r²SCAN + spin-orbit coupling run on GaGeTe (space group R-3m, no. 166), holes (remark: The undoped crystal's own electrons and holes change the coefficient by 10 μV/K or more up to 10¹⁸ per cm³ at 600 K and up to 10¹⁹ at 900 K, and the second set's often at heavier doping and lower temperature too. Those values, of which some even have their sign reversed, hang on the gap, and on giving electrons and holes the same relaxation time. r2SCAN usually makes a gap too narrow. HSE06 gives these bands a gap of 0.80 eV) finished: Seebeck coefficient S at T = 300 K and doping concentration 1e+18 cm⁻³ = 327 μV K⁻¹, Seebeck coefficient S at T = 300 K and doping concentration 1e+19 cm⁻³ = 153 μV K⁻¹, Seebeck coefficient S at T = 300 K and doping concentration 1e+20 cm⁻³ = 49 μV K⁻¹
r2SCAN meta-GGA run on silver tantalum oxide AgTaO3 (space group R3c, no. 161) finished: highest transverse thin-film piezoelectric coefficient e31,f = 5.34 C/m², largest piezoelectric energy harvesting (PEH) figure of merit = 8.8 GPa
r2SCAN meta-GGA run on silver copper indium sulfide AgCuIn2S4 (space group I-42m, no. 121), at 300 K finished: cubic anharmonicity of the forces at classical thermal amplitudes as a percentage of the harmonic term = 24, percentage share of four-phonon interactions in the scattering of heat-conducting phonons = 31, 100 × κC/(κP + κC) = 4
r2SCAN meta-GGA run on calcium cobalt nitride Ca6CoN5 (space group P63/mcm, no. 193), at 300 K finished: cubic anharmonicity of the forces at classical thermal amplitudes as a percentage of the harmonic term = 18, percentage share of four-phonon interactions in the scattering of heat-conducting phonons = 9, 100 × κC/(κP + κC) = 10